Calculated properties

## single Mo adatom on the Co(0001) surface whose outermost layer is one-quarter W
r²SCAN+rVV10 results
remark: not checked against measurements; the added element's arrangement is assumed
E$_a$ for hopping along the fast-diffusion direction: 0.296 eV

## reaction Mo(N(CH3)2)4* → Mo(CH3NCH2)(N(CH3)2)3* + H* on Si-terminated tetragonal MoSi2(112)
rev-vdW-DF2 results
C-H separation at the saddle point for the dissociating bond: 1.57 Å
ν$_{imag}$ of the transition state (magnitude, slab frozen): 1214 cm-1
total net Bader charge of the adsorbed species in the TS geometry: -0.19 e
ZPVE correction to the forward barrier height: -0.20 eV